formula & symmetry & system & functional & lowest of the three local vibrational mode energies of B (host atoms fixed) [meV] & second-lowest of the three local vibrational mode energies of B (host atoms fixed) [meV] & highest vibrational mode energy ħω of B (host atoms fixed) [meV] \\
\hline
Ni$_3$Si (trinickel silicide) & Pm$\bar{3}$m & B$_{\mathrm{i}}$, most stable position, B coordination: 6 Ni & DFT-r2SCAN & 96 & 96 & 96 \\